We ran r²SCAN+D3(BJ) on the point defect $\mathrm{S_{Te}}$ (3-fold site) in In$_{3}$Te$_{4}$ (R$\bar{3}$m, #166) (site fraction 1/16) and found that its electronic DOS in a window of about ±0.4 eV centered on the Fermi energy is 0.221 states/eV per atom.

When Co substituting for Zn in ilmenite-type ZnGeO3 (R-3) (25% Co) is calculated with r2SCAN, the total magnetic moment per cell is 3 μB and the maximum local spin moment is 2.613 μB.

We ran HISS on the (11-20) surface of HgZn2S3 (P3m1) (3.9 Å film) and found that its calculated lowest direct band-gap energy E$_{dir}$ is 3.548 eV.

When a (101)-oriented TiW$_{2}$ surface (I4/mmm, #139) (11.9 Å thick film) is calculated with PBEsol, the work function φ is 4.1 eV.

When Pb$_{3}$TeO$_{4}$I$_{2}$ (Amm2, #38) is calculated with r²SCAN+rVV10, the electron effective mass m* is 0.39 m₀.

We ran PBEsol on a neutral phosphorus vacancy defect (Vac_P) in cubic CeRu₄P₁₂ (Im3̄, no. 204) (34 atoms per supercell, pure elements as reference) and found that its formation enthalpy is 3.8 eV.

We ran PBEsol+DMFT on TiTa$_{2}$Te$_{4}$ (C2/m, #12) and found that its largest persistent d-electron local moment in the paramagnet is 0.920 μB, its largest instantaneous d-shell moment m$_{inst}$ is 1.828 μB and its mass enhancement factor is 1.796.

We ran HISS on the point defect $\mathrm{Sb_{Pt}}$ in a sheet of MnPt$_{3}$O$_{8}$ (site fraction 1/9) (remark: doubtful: the cell may not be fully relaxed) and found that its CBM depth below vacuum is 6.7 eV.

When the neutral point defect $\mathrm{V_{I}}$ (next to 3 Sr) in a sheet of Sr$_{2}$CaI$_{6}$ (periodic cell with 45 atoms) is calculated with HISS, the calculated largest spacing between adjacent energy levels near the Fermi level is 3.576 eV, the calculated E$_{LUMO}$ − E$_{HOMO}$ is 1.562 eV, the total magnetic moment per cell is 1 μB and the maximum local spin moment is 0.066 μB.

When a neutral C vacancy in Ti3CAsN (P-3m1) (48-atom cell) is calculated with PBEsol, the electronic DOS in a window of about ±0.4 eV centered on the Fermi energy is 0.439 states/eV per atom.

We ran PET-OMAD-S (machine-learned potential) on the point defect $\mathrm{La_{Ba}}$ in BaAu$_{2}$In (R$\bar{3}$m, #166) (site fraction 1/8) and found that its substitution energy E$_{sub}$ is -0.1 eV.

We ran PET-OMat-S (machine-learned potential) on a (11$\bar{2}$0)-oriented CoPt$_{2}$Cu surface (R3m, #160) (4.0 Å thick film) and found that its γ$_{surf}$ is 2.0 J m-2.

When the neutral point defect $\mathrm{V_{Mg}}$ (site 1 of 3) in Mg$_{3}$Cd$_{2}$Zn$_{3}$O$_{8}$ (P3m1, #156) (periodic cell with 48 atoms) is calculated with r2SCAN, the total magnetic moment per cell is 2 μB and the maximum local spin moment is 0.314 μB.

When a neutral Zn-on-Sn antisite (site 2 of 4) in a sheet of MgSn4ZnO6 (36-atom cell) is calculated with vdW-DF2 (remark: doubtful), the ionization potential is 5.4 eV.

When a (100)-oriented Na$_{2}$AgAsS$_{4}$ surface (I$\bar{4}$, #82) (10.5 Å thick film) is calculated with TASK, the CBM depth below vacuum is 3.5 eV.

When the point defect $\mathrm{Pt_{Pd}}$ in WPdNi$_{6}$ (P4/mmm, #123) (site fraction 1/4) is calculated with optB88-vdW (remark: doubtful: it includes the strain energy of another functional's geometry), the substitution energy E$_{sub}$ is -0.3 eV.

We ran HSE06 on the point defect $\mathrm{Sn_{Cd}}$ in CdCN$_{2}$ (R$\bar{3}$m, #166) (site fraction 1/8) (remark: doubtful: it includes the strain energy of another functional's geometry) and found that its substitution energy E$_{sub}$ is 1.1 eV.

When Nb$_{2}$AlC MAX phase (P6$_{3}$/mmc, #194) is calculated with vdW-DF3-opt1, the electronic DOS in a window of about ±0.4 eV centered on the Fermi energy is 0.379 states/eV per atom.

We ran HSE06 on a (010)-oriented RbBeCl$_{3}$ surface (Cmc2$_{1}$, #36) (6.9 Å thick film) and found that its average nearest-neighbor distance is 2.277 Å, its slab thickness d between the centres of the outermost atoms is 3.848 Å and its separation of the closest pair of atoms is 1.975 Å.

We ran r2SCAN on Ta substituting for Ti in Ti6Ir7Al16 (Fm-3m) (1 in 6) and found that its unit cell dimension a is 12.08 Å, its doped-site bond distance d$_{avg}$, averaged over the 16 nearest neighbours is 3.012 Å and its change in average atomic volume is -0.029 %.

When the neutral point defect $\mathrm{Pd_{i}}$ in Ti$_{4}$PdS$_{8}$ (C2/m, #12) (periodic cell with 26 atoms) is calculated with r²SCAN+SOC, the electronic DOS in a window of about ±0.4 eV centered on the Fermi energy is 0.362 states/eV per atom.

When HgTeSe2 (C2/m) is calculated with HSE06+D3(BJ), the calculated largest spacing between adjacent energy levels near the Fermi level is 0.930 eV and the calculated E$_{LUMO}$ − E$_{HOMO}$ is 0.930 eV.

We ran HSE06 on a (11$\bar{2}$0)-oriented BaSrPtSi surface (R3m, #160) (10.7 Å thick film) and found that its electronic DOS in a window of about ±0.2 eV centered on the Fermi energy is 0.623 states/eV per atom.

When a (110)-oriented TiPtO$_{4}$ surface (I4$_{1}$md, #109) (13.8 Å thick film) is calculated with HSE12+SOC, the calculated energy gap is 2.4 eV.

We ran HSE06 on Mg$_{4}$RhPd$_{2}$Au (R$\bar{3}$m, #166) and found that its electronic DOS in a window of about ±0.2 eV centered on the Fermi energy is 0.348 states/eV per atom.

When a (11$\bar{2}$0)-oriented KCaBr$_{3}$ surface (R$\bar{3}$, #148) (7.6 Å thick film) is calculated with HSE06, the CBM depth below vacuum is 2.1 eV.

When a neutral Pd interstitial in Ba6RhPd2Au (R3) (30-atom cell) is calculated with PBEsol, the electronic DOS in a window of about ±0.4 eV centered on the Fermi energy is 0.552 states/eV per atom.

When Ba$_{4}$MgCuGe$_{4}$O$_{14}$ (P$\bar{4}$, #81) is calculated with r2SCAN, the ρ is 4.873 g/cm³, the average nearest-neighbor distance is 1.922 Å, the unit cell dimension a is 8.451 Å, the length of lattice vector c is 5.494 Å, the mean Cu–neighbor distance (4 nearest neighbors) is 1.947 Å and the mean Mg–neighbor distance (4 nearest neighbors) is 1.959 Å.

We ran HISS on PdNi (P3m1, #156) (remark: doubtful: the run may have ended in a false, metastable or unconverged electronic or spin state) and found that its total magnetic moment per atom is 0.6 μB/atom.

We ran PBEsol on ScVIr$_{6}$ (P4/mmm, #123) and found that its cell volume per atom is 14 Å^3/atom.

When Bi substituting for Ir (12-fold site) in Ir3Si (I4/mcm) (1 in 24) is calculated with r2SCAN, the unit cell dimension a is 5.323 Å, the length of lattice vector c is 7.936 Å, the doped-site bond distance d$_{avg}$, averaged over the 12 nearest neighbours is 2.830 Å and the change in average atomic volume is 2.466 %.

When the point defect $\mathrm{Cl_{N}}$ in Zr$_{2}$InN MAX phase (site fraction 1/8) is calculated with r²SCAN+SOC, the electronic DOS in a window of about ±0.4 eV centered on the Fermi energy is 0.416 states/eV per atom.